Calculations on the recoil ejection of SiH3 from the surface of Si(110)–H (one H per top Si atom) modified by 3.2 nm⁻² of added H (SiH3 with 1 Si-Si bond to the surface given a translational kick straight out along the normal, its Si starting 0.91 Å under the highest atom, in a 1.25 nm² cell at 0 K) with r²SCAN molecular dynamics (remark: not checked against measurements) yield an estimated residual outward kinetic energy of SiH3 after escape, for a recoil energy of 4.1 eV of 0.15 eV and an estimated residual outward kinetic energy of SiH3 after escape, for a recoil energy of 4.338 eV of 0.47 eV.